Simulation summary

crystal	space group	functional	remark	energy relative to the composition-weighted average of BaLaTi2N5 and BaLaZr2N5 in their P4/mmm forms [meV/atom]
Ba2La2Zr3TiN10	#107	WC	doubtful: it includes the strain energy of another functional's geometry	2.703